Formula	Symmetry	Theory	Result	lab value
Ba₂Mg₂Sb₃	C2/m, No. 12	r2SCAN+rVV10 shifted to the HSE06 gap	principal refractive index at 589 nm (58° from a) 3.46; refractive index along the b axis at 589 nm 3.52; n (λ = 589 nm, E at 22° to c) 3.80	-
K2Rh2NpSe6	C2/m	r2SCAN+rVV10 shifted to the HSE06 gap	RI at 589 nm (close to the ab-plane normal) 2.94; principal refractive index at 589 nm (3° from a) 3.97; refractive index along the b axis at 589 nm 4.15	-
AlPNCl₅	P-1, No. 2	r2SCAN+rVV10 shifted to the HSE06 gap	principal refractive index at 589 nm (53° from a) 1.66; refractive index at 589 nm in a direction 18° from the b axis 1.69; principal refractive index at 589 nm (44° from a) 1.71	-
C₁₃H₁₆O₄S	P2₁, No. 4	r2SCAN+rVV10 shifted to the HSE06 gap	refractive index along the b axis at 589 nm 1.67; n (λ = 589 nm, E at 23° to c) 1.72; principal refractive index at 589 nm (35° from a) 1.84	-
SrLu2S4	Pnma	r2SCAN shifted to the HSE06 gap	refractive index na at 589 nm 2.42; refractive index along the b axis at 589 nm 2.49; real part of the refractive index for E ∥ c at 589 nm 2.47	-
K2HfCl8	C2/m	r2SCAN+rVV10 shifted to the HSE06 gap	refractive index along the b axis at 589 nm 1.63; principal refractive index at 589 nm (29° from a) 1.64; n (λ = 589 nm, E at 56° to c) 1.92	-
CdZnS2	Pna21	r2SCAN shifted to the HSE06 gap	refractive index na at 589 nm 2.39; refractive index along the b axis at 589 nm 2.41; real part of the refractive index for E ∥ c at 589 nm 2.41	-
Ag₅BiTe₄	Pmmn, No. 59	r2SCAN shifted to the HSE06 gap + SOC	refractive index na at 589 nm 4.74; refractive index along the b axis at 589 nm 3.84; real part of the refractive index for E ∥ c at 589 nm 4.12	-
C11H8N2S	P21	r2SCAN+rVV10 shifted to the HSE06 gap	refractive index along the b axis at 589 nm 1.69; principal refractive index at 589 nm (9° from a) 2.04; RI at 589 nm (close to the ab-plane normal) 2.16	-
LaYS₂F₂	P4mm, No. 99	r2SCAN shifted to the HSE06 gap	refractive index for 589 nm light polarised normal to the c axis 2.47; real part of the refractive index for E ∥ c at 589 nm 2.27	-
CdSiSb2	I-42d	r2SCAN+rVV10 shifted to the HSE06 gap	refractive index for 589 nm light polarised normal to the c axis 4.98; real part of the refractive index for E ∥ c at 589 nm 4.16	-
C₅H₅NO₃S	P2₁/c, No. 14	r2SCAN+rVV10 shifted to the HSE06 gap	refractive index along the b axis at 589 nm 1.66; principal refractive index at 589 nm (6° from a) 1.81; RI at 589 nm (close to the ab-plane normal) 1.92	-
Ba₃CeSn₂O₉	P-3m1, No. 164	r2SCAN shifted to the HSE06 gap	refractive index for 589 nm light polarised normal to the c axis 2.04; real part of the refractive index for E ∥ c at 589 nm 2.05	-
Li3Mg2TaO6	C2/m	r2SCAN shifted to the HSE06 gap	RI at 589 nm (close to the ab-plane normal) 1.84; refractive index along the b axis at 589 nm 1.88; principal refractive index at 589 nm (3° from a) 1.89	-
C₁₂H₂₁N₂NaS	P-1, No. 2	r2SCAN+rVV10 shifted to the HSE06 gap	refractive index at 589 nm in a direction 31° from the b axis 1.60; 589 nm index of refraction with vibration direction approximately normal to (100) 1.75; n (λ = 589 nm, E at 8° to c) 1.91	-
SrVSeO₆	P-31c, No. 163	r2SCAN shifted to the HSE06 gap	refractive index for 589 nm light polarised normal to the c axis 2.16; real part of the refractive index for E ∥ c at 589 nm 1.90	-
FrTaBr₆	C2/c, No. 15	r2SCAN+rVV10 shifted to the HSE06 gap	RI at 589 nm (close to the ab-plane normal) 2.26; refractive index along the b axis at 589 nm 2.30; principal refractive index at 589 nm (8° from a) 2.32	-
SrSc₂(SeO₃)₄	P-1, No. 2	r2SCAN shifted to the HSE06 gap	refractive index at 589 nm in a direction 25° from the b axis 1.79; n (λ = 589 nm, E at 22° to c) 1.88; principal refractive index at 589 nm (18° from a) 1.92	-
Ag₂MgSnTe₄	I-42m, No. 121	r2SCAN+rVV10 shifted to the HSE06 gap	refractive index for 589 nm light polarised normal to the c axis 2.79; real part of the refractive index for E ∥ c at 589 nm 3.44	-
AgBiZrS₄	Imma, No. 74	r2SCAN shifted to the HSE06 gap	refractive index na at 589 nm 3.60; refractive index along the b axis at 589 nm 3.56; real part of the refractive index for E ∥ c at 589 nm 3.71	-
Bi6HfO8(PO4)2	C2	r2SCAN shifted to the HSE06 gap	principal refractive index at 589 nm (9° from a) 2.13; refractive index along the b axis at 589 nm 2.19; RI at 589 nm (close to the ab-plane normal) 2.22	-
Na₂PmPuTe₄	P2/m, No. 10	r2SCAN+rVV10 shifted to the HSE06 gap	RI at 589 nm (close to the ab-plane normal) 2.65; refractive index along the b axis at 589 nm 2.94; principal refractive index at 589 nm (5° from a) 3.13	-
Sr2Pb3O8	C2/m	r2SCAN shifted to the HSE06 gap	589 nm index of refraction with vibration direction approximately normal to (100) 2.10; n (λ = 589 nm, E at 5° to c) 2.14; refractive index along the b axis at 589 nm 2.15	-
Cs₃Pm₂SmTe₆	C2/m, No. 12	r2SCAN+rVV10 shifted to the HSE06 gap	refractive index at 589 nm normal to the ab plane 2.64; refractive index na at 589 nm 2.89; refractive index along the b axis at 589 nm 2.89	-
Cs2NbSe2S	C2/m	r2SCAN+rVV10 shifted to the HSE06 gap	refractive index along the b axis at 589 nm 2.12; principal refractive index at 589 nm (6° from a) 2.35; RI at 589 nm (close to the ab-plane normal) 2.47	-
KPO3	Pnma	r2SCAN shifted to the HSE06 gap	refractive index na at 589 nm 1.50; refractive index along the b axis at 589 nm 1.53; real part of the refractive index for E ∥ c at 589 nm 1.51	KPO3 (phase not stated): refractive index 1.465 (at 589 nm, in the basal plane), refractive index 1.483 (at 589 nm, along c)
TlBa₂Cu₂CmO₇	Pmm2, No. 25	r2SCAN shifted to the HSE06 gap	refractive index na at 589 nm 2.80; refractive index along the b axis at 589 nm 2.34; real part of the refractive index for E ∥ c at 589 nm 2.81	-
KIn₂PaCl₈	P2/m, No. 10	r2SCAN+rVV10 shifted to the HSE06 gap	principal refractive index at 589 nm (23° from a) 1.93; refractive index along the b axis at 589 nm 2.24; n (λ = 589 nm, E at 37° to c) 2.60	-
NaGdW2O8	I-4	r2SCAN shifted to the HSE06 gap	refractive index for 589 nm light polarised normal to the c axis 2.07; real part of the refractive index for E ∥ c at 589 nm 2.02	-
Sr₂Ca₂BiSbO	I4mm, No. 107	r2SCAN shifted to the HSE06 gap + SOC	refractive index for 589 nm light polarised normal to the c axis 3.28; real part of the refractive index for E ∥ c at 589 nm 3.32	-
Tl₂ZnSiTe₄	I-42m, No. 121	r2SCAN+rVV10 shifted to the HSE06 gap	refractive index for 589 nm light polarised normal to the c axis 3.86; real part of the refractive index for E ∥ c at 589 nm 4.38	-
Pb₉(ClO₄)₂F₁₆	R-3, No. 148	r2SCAN shifted to the HSE06 gap + SOC	refractive index for 589 nm light polarised normal to the c axis 1.83; real part of the refractive index for E ∥ c at 589 nm 1.82	-